First-principles data

Compound  Symmetry  Case  Theory  Remark  Result
aqueous-phase reaction of the HF2⁻ anion with the cyclic silicon nitride cluster Si(OH)2NH(SiH2NH)3 that breaks the Si–N bond of Si(OH)2-NH  -  plus 3 explicit H2O, etchant conc. 1 M, proceeding associatively  PBE0-D3(BJ)/SMD//B3LYP-D4  this method missed its lab check; the change with temperature is unreliable; ωB97M-V's Si-N barriers are far below those from measured etch rates  base-10 logarithm of the per-bond Eyring rate in s⁻¹ at 80 °C and an etchant concentration of 1 mol L⁻¹ 2.8
4H-SiC  P6_3mc  H(i)–C(Si) complex, 4H polytype, charge +1, on the Si site with 4 C at 1.88 to 1.89 Å, atom: C with 1 H at 1.09 Å and 3 Si at 1.85 to 1.86 Å, 1.1 Å from the defect  r2SCAN ΔSCF  such values missed their lab check; it made C-H's shift too negative  C 1s binding energy shift with respect to the corresponding site in the pristine bulk 0.15 eV; C 1s core-level binding energy shift relative to the average over C sites in the perfect crystal 0.12 eV
hafnon (HfSiO4)  -  As(O)  HSE06  -  d_min(As–O), q = +5 1.69 Å; distance of the As atom from the lattice site, charge +5 1.39 Å; d_min(As–O), q = +3 1.83 Å; distance of the As atom from the lattice site, charge +3 1.16 Å; d_min(As–O), q = +1 1.92 Å; distance of the As atom from the lattice site, charge +1 0.81 Å
*MoO(OH) → *MoO2 + *H over Mo(111)  -  -  r2SCAN+rVV10//rev-vdW-DF2  the same calculation in rev-vdW-DF2 missed its lab check  activation barrier relative to the adsorbed reactant 0.85 eV
H–Ge pair (neutral atoms, isolated)  -  lowest-energy state found, with respect to the isolated atoms  scalar-relativistic r2SCAN  not checked against measurements  interaction energy ΔE_int at 0.05 Å 6268.4 eV; interaction energy ΔE_int at 0.07 Å 3936.2 eV; interaction energy ΔE_int at 0.1 Å 2314.4 eV; interaction energy ΔE_int at 0.125 Å 1621.0 eV; interaction energy ΔE_int at 0.15 Å 1187.0 eV; interaction energy ΔE_int at 0.2 Å 685.2 eV
Si(111) covered by 1 ML H (one per top Si atom)  -  etch step (*Si)3SiH + HF(g) → (*Si)3SiF + H2(g) (HF replacing H), surface area of 1.15 nm² per cell  transition-state theory on ωB97M-V//r2SCAN+rVV10  r2SCAN+rVV10 missed its lab check on barriers  log10 of the reaction rate per free site (s⁻¹) from the gas at 1 Torr and 25 °C -19.1; log10 of the reaction rate per free site (s⁻¹) from the gas at 1 Torr and 250 °C -9.4; log10 of the reaction rate per free site (s⁻¹) from the gas at 1 Torr and 600 °C -4.2
gaseous FeBr(CO)2  -  name: bromodicarbonyliron  ωB97M-V//ωB97X-D3(BJ)  a ground state's spin is unsure; spin-contaminated  change in anion energy upon geometry optimization from the neutral structure -0.44 eV
the gas-phase reaction Al(N(CH3)2)2(iPr-amd) → Al(N(CH3)2)2 + iPr-amd  -  iPr-amd: N,N'-diisopropylacetamidinate  ωB97M(2)//PBE0-D3(BJ)  not checked against measurements  ΔHr(T = 298 K) 501.6 kJ mol⁻¹